First-principles data

We ran r2SCAN-D4//ωB97X-D3(BJ) on the gas-phase ion-pair formation e⁻ + BMe3(NCMe) → BMe2(NCMe)⁺ + CH3⁻ + e⁻ (NCMe: acetonitrile) (remark: not checked against measurements) and found that its 0 K thermochemical threshold energy is 8.27 eV.

When the gas-phase dissociative ionization e⁻ + SiMe2F → SiMeF⁺ + CH3 + 2 e⁻ is calculated with r2SCAN-D4//ωB97X-D3(BJ) (remark: not checked against measurements), the 0 K thermochemical threshold energy is 11.01 eV.

We ran ωB97M-V//ωB97X-D3(BJ) on the gas-phase dissociative ionization e⁻ + SnCl(NMe2) → SnCl⁺ + NMe2 + 2 e⁻ (remark: not checked against measurements) and found that its 0 K thermochemical threshold energy is 9.88 eV.

We ran B2GP-PLYP-D3(BJ)//ωB97X-D3(BJ) on the gas-phase dissociative electron attachment e⁻ + ZrCpCl → ZrCl⁻ + Cp (remark: not checked against measurements; spin-contaminated) and found that its 0 K thermochemical threshold energy is 4.14 eV.

We ran ωB97M-V//ωB97X-D3(BJ) on the fragmentation of an isolated IrBr(CO)3 molecule into IrBr(CO)2⁻ and CO upon electron attachment (remark: not checked against measurements) and found that its 0 K thermochemical threshold energy is -0.59 eV.

We ran PBE0-D3(BJ)//ωB97X-D3(BJ) on dissociative ionization of gas-phase CF3CF=CH2 by electron impact to give F⁺ + CH2CFCF2 + 2e⁻ (parent molecule: 2,3,3,3-tetrafluoropropene) and found that its 0 K thermochemical threshold energy is 22.19 eV.

We ran CCSD(T)//ωB97X-D3(BJ) on F atom elimination from Si(SiH3)F3 upon gas-phase electron capture to leave the Si(SiH3)F2⁻ anion (remark: not checked against measurements) and found that its 0 K thermochemical threshold energy is 4.95 eV.

We ran PBE0-D3(BJ)//ωB97X-D3(BJ) on the gas-phase dissociative electron attachment e⁻ + TeMe(SH) → TeMe⁻ + SH (remark: not checked against measurements) and found that its 0 K thermochemical threshold energy is 0.64 eV.

When the gas-phase dissociative electron attachment e⁻ + InBrI → InI⁻ + Br is calculated with ωB97M-V//ωB97X-D3(BJ) (remark: not checked against measurements), the 0 K thermochemical threshold energy is 0.81 eV.

We ran CCSD(T)//ωB97X-D3(BJ) on the gas-phase dissociative ionization e⁻ + RhMeF → RhMe + F⁺ + 2 e⁻ (remark: not checked against measurements; a ground state's spin is unsure) and found that its 0 K thermochemical threshold energy is 21.17 eV.

We ran B2GP-PLYP-D3(BJ)//ωB97X-D3(BJ) on dissociative electron ionisation of an isolated GaF2(OH) molecule into GaF(OH)⁺, atomic fluorine and 2 outgoing electrons (remark: not checked against measurements) and found that its 0 K thermochemical threshold energy is 13.69 eV.

We ran ωB97M-V//ωB97X-D3(BJ) on ion-pair production in the gas phase (e + GaF2(OH) → GaF2⁺ + OH⁻ + e) (remark: not checked against measurements) and found that its 0 K thermochemical threshold energy is 11.73 eV.

When the gas-phase dissociative ionization e⁻ + Ir(acac)(C2H4) → Ir(C2H4)⁺ + acac + 2 e⁻ (acac: acetylacetonato) is calculated with ωB97M-V//ωB97X-D3(BJ) (remark: not checked against measurements), the 0 K thermochemical threshold energy is 11.11 eV.

We ran r2SCAN-D4//ωB97X-D3(BJ) on the gas-phase ion-pair formation e⁻ + SnEt2Cl → SnEtCl⁻ + C2H5⁺ + e⁻ (remark: not checked against measurements) and found that its 0 K thermochemical threshold energy is 8.13 eV.

We ran CCSD(T)//ωB97X-D3(BJ) on the I⁺ + P + 2e⁻ channel in the electron ionization of gas-phase PI (remark: not checked against measurements) and found that its 0 K thermochemical threshold energy is 12.26 eV.

When ion-pair production in the gas phase (e + BCl(NH2) → BCl⁺ + NH2⁻ + e) is calculated with B2GP-PLYP-D3(BJ)//ωB97X-D3(BJ) (remark: not checked against measurements), the 0 K thermochemical threshold energy is 13.23 eV.

When the gas-phase ion-pair formation e⁻ + InMe2(dmp) → InMe(dmp)⁺ + CH3⁻ + e⁻ (dmp: 3-dimethylaminopropyl) is calculated with PBE0-D3(BJ)//ωB97X-D3(BJ) (remark: not checked against measurements), the 0 K thermochemical threshold energy is 7.65 eV.

We ran B2GP-PLYP-D3(BJ)//ωB97X-D3(BJ) on O⁺ fragment ion production via e⁻ + CrOF3 → CrF3 + O⁺ + 2e⁻ in the gas phase (remark: not checked against measurements; spin-contaminated) and found that its 0 K thermochemical threshold energy is 16.66 eV.

We ran B2GP-PLYP-D3(BJ)//ωB97X-D3(BJ) on the gas-phase dissociative ionization e⁻ + Si(O)MeF → Si(O)Me⁺ + F + 2 e⁻ (remark: not checked against measurements) and found that its 0 K thermochemical threshold energy is 14.47 eV.

We ran r2SCAN-D4//ωB97X-D3(BJ) on Br atom elimination from TaO2Br upon gas-phase electron capture to leave the TaO2⁻ anion (remark: not checked against measurements) and found that its 0 K thermochemical threshold energy is 2.05 eV.

When the gas-phase dissociative ionization e⁻ + AlMe2(CF3) → AlMe(CF3)⁺ (rearranged) + CH3 + 2 e⁻ is calculated with CCSD(T)//ωB97X-D3(BJ) (remark: not checked against measurements), the 0 K thermochemical threshold energy is 9.33 eV.

When the gas-phase dissociative ionization e⁻ + Al(CH2SiMe3)Cl2 → Al(CH2SiMe3)Cl⁺ (rearranged) + Cl + 2 e⁻ is calculated with r2SCAN-D4//ωB97X-D3(BJ) (remark: not checked against measurements), the 0 K thermochemical threshold energy is 11.31 eV.

We ran B2GP-PLYP-D3(BJ)//ωB97X-D3(BJ) on dissociative electron ionisation of an isolated CH3CHF2 molecule into CHF2⁺, neutral CH3 and 2 outgoing electrons (parent molecule: 1,1-difluoroethane) (remark: this method's mean absolute error is over its lab check's limit) and found that its 0 K thermochemical threshold energy is 12.71 eV.

We ran B2GP-PLYP-D3(BJ)//ωB97X-D3(BJ) on dissociative electron attachment to gas-phase BH(OH) yielding H⁻ and B(OH) (remark: not checked against measurements) and found that its 0 K thermochemical threshold energy is 1.88 eV.

We ran CCSD(T)//ωB97X-D3(BJ) on the reaction SiH2FBr(g) + e⁻ → SiH2F⁺(g) + Br⁻(g) + e⁻ (remark: not checked against measurements) and found that its 0 K thermochemical threshold energy is 8.90 eV.

We ran CCSD(T)//ωB97X-D3(BJ) on the gas-phase dissociative electron attachment e⁻ + NMe2Pr → CH3NCH2CH2CH3 + CH3⁻ (parent molecule: N,N-dimethylpropylamine) (remark: not checked against measurements) and found that its 0 K thermochemical threshold energy is 3.21 eV.

When the gas-phase dissociative ionization e⁻ + SnMe3(NHtBu) → SnMe2(NHtBu)⁺ + CH3 + 2 e⁻ is calculated with ωB97M-V//ωB97X-D3(BJ) (remark: not checked against measurements), the 0 K thermochemical threshold energy is 8.84 eV.

When the gas-phase dissociative electron attachment e⁻ + Zr(vinyl)Cl3 → ZrCl3⁻ + C2H3 is calculated with ωB97M-V//ωB97X-D3(BJ) (remark: not checked against measurements; a ground state's spin is unsure), the 0 K thermochemical threshold energy is 1.97 eV.

We ran CCSD(T)//ωB97X-D3(BJ) on the gas-phase dissociative ionization e⁻ + ZrMeCl → ZrMe⁺ + Cl + 2 e⁻ (remark: not checked against measurements; a ground state's spin is unsure) and found that its 0 K thermochemical threshold energy is 11.36 eV.

We ran CCSD(T)//ωB97X-D3(BJ) on the gas-phase dissociative electron attachment e⁻ + RuI(CO)2 → RuI(CO)⁻ + CO (remark: not checked against measurements) and found that its 0 K thermochemical threshold energy is -0.58 eV.

When the gas-phase dissociative electron attachment e⁻ + Sn(NHMe)4 → Sn(NHMe)3 + NHMe⁻ is calculated with r2SCAN-D4//ωB97X-D3(BJ) (remark: not checked against measurements), the 0 K thermochemical threshold energy is 2.02 eV.

We ran r2SCAN-D4//ωB97X-D3(BJ) on the gas-phase dissociative electron attachment e⁻ + SiPhF3 → SiF3⁻ + Ph (remark: not checked against measurements) and found that its 0 K thermochemical threshold energy is 2.20 eV.